Calculated properties

InAl2P3 (space group C2/m), at 0.5 GPa by LDA (remark: doubtful) => hole mass (harmonic mean over directions) 0.317 m_e
tetragonal HgS4SnZn2 (space group I-42m), -3% (001) biaxial strain, out-of-plane dimension fixed by PBEsol => hole mass (harmonic mean over directions) 1.289 m_e, energy relative to the unstrained cell 17.60 meV/atom, mean in-plane stress, positive in tension -4.078 GPa
monoclinic Mg8Se16Si3Ti (space group Pm) by PBEsol => hole mass (harmonic mean over directions) 0.734 m_e
orthorhombic Se2Si (space group Ibam), uniaxial strain ∥ [100]: +0.75% by N12 => hole mass (harmonic mean over directions) 1.623 m_e
RbScTe2 (space group P63/mmc) by mTASK => hole mass (harmonic mean over directions) 0.396 m_e
MgPb4SSe4 (space group I4/m), +0.5% biaxial strain in the (001) plane by HSE06 => hole mass (harmonic mean over directions) 0.216 m_e, energy relative to the unstrained cell 0.519 meV/atom, mean in-plane stress, positive in tension 0.640 GPa
hexagonal OSrTeZn (space group P63mc) by PBEsol => hole mass (harmonic mean over directions) 0.305 m_e, shear modulus (Hill average) 25.37 GPa, Young's modulus (Hill average) 65.33 GPa, elastic constant C11 100.2 GPa, elastic constant C12 47.13 GPa
trigonal NiPt2Si3Ti3 (space group P3m1), uniaxial strain ∥ [11-20]: -1% by r2SCAN => hole mass (harmonic mean over directions) 1.150 m_e, energy relative to the unstrained cell 1.153 meV/atom, uniaxial stress, positive in tension -2.156 GPa
rhombohedral C3H12AlN (space group R3m) by r2SCAN+rVV10 (remark: doubtful) => hole mass (harmonic mean over directions) 3.393 m_e
Mg2PbZnS4 (space group P3m1) by SCAN+rVV10 => hole mass (harmonic mean over directions) 1.600 m_e
cubic Cs3HO4S (space group P-43m) by PBEsol => hole mass (harmonic mean over directions) 0.502 m_e
CdTiCl6 (space group R-3) by PBEsol => hole mass (harmonic mean over directions) 1.247 m_e, shear modulus (Hill average) 16.43 GPa, Young's modulus (Hill average) 40.84 GPa, elastic constant C11 44.35 GPa, elastic constant C12 11.11 GPa
monoclinic Cu4Hf2SSe5 (space group Pm) by r2SCAN => hole mass (harmonic mean over directions) 0.396 m_e, median energy of the optical transitions 3.744 eV
monoclinic C3H5AuClN (space group P21/m) by optB88-vdW => hole mass (harmonic mean over directions) 3.670 m_e
orthorhombic La2MgO5Pb (space group Immm) by rSCAN => hole mass (harmonic mean over directions) 0.924 m_e
triclinic C7H6ClN3O4S2 (space group P1) by rVV10 (remark: doubtful: the cell isn't fully relaxed) => hole mass (harmonic mean over directions) 5.509 m_e